Within r2SCAN+rVV10, tetragonal AgCuCdSnSe4 (space group I-4) is found to have a formation energy of -0.4 eV/atom.